First-principles data

## tetragonal Al₃PdAg₃ in I4mm, tetragonal
PET-OMAD-S (machine-learned potential) results
remark: doubtful: the cell and its end members may not have kept one structure
mixing enthalpy with respect to Immm Ag₄Al₃ and Immm Pd₄Al₃: -25.43 meV atom⁻¹